breakdown of CHOH already adsorbed on molybdenum (321) into CH* and OH*
functional: r²SCAN+rVV10//rev-vdW-DF2
remark: not checked against measurements
ΔE_rxn (species adsorbed separately): -2.56 eV

amorphous InGaZnO4, Ga atom (bonded to 4 O; 3.72 Å from the defect) at interstitial H (charge -1; as H on metal; nearest metals Zn at 1.6 Å, Zn at 1.8 Å, In at 2.7 Å, In at 2.7 Å and Zn at 3.2 Å)
functional: LAK on r²SCAN geometries
remark: such values missed their lab check; a learned potential made the glass; usually not the lowest form at this charge; includes a lasting rearrangement of the glass
NQCC C_Q for Ga-71: -16.8 MHz

4H-carborundum, Ga replacing Si, at the h site of Si, total magnetic moment 1 μ_B for q = 0 and 0 μ_B for q = -1
functional: DD-r²SCAN
remark: such values missed their lab check
vertical emission energy for radiative electron capture at charge state 0: 2.81 eV
vertical valence-band-to-defect transition energy, initial charge 0: 0.69 eV

gaseous AlMe(PH3)⁺, doublet, cation of: methyl(phosphine)aluminium
functional: ωB97X-D3(BJ)
ZPE: 1.703 eV